Computed values

1. monoclinic AgMnO2 (space group C2/m): hybrid DFT (HSE06) (remark: not the ground state) volume 12.7 Å³/atom
2. tetragonal Cu2AlGaSe4 (space group I-4): DFT (r2SCAN) calculated band gap 0.98 eV; vs measured: CuAl0.5Ga0.5Se2 (alloy): band gap = 2.21 eV (single crystal, 10 K, from A exciton series, wavelength-modulated reflectivity)
3. trigonal TiAs2O6Cl2 (space group P-3): HSE06+D3(BJ) (remark: doubtful) hole mass (harmonic mean over directions) 2.813 m_e
4. monoclinic VNb4 (space group C2/m): HSEsol (remark: doubtful: it relaxed to a cell whose proportions differ from the given one's by over 8%) volume 16.6 Å³/atom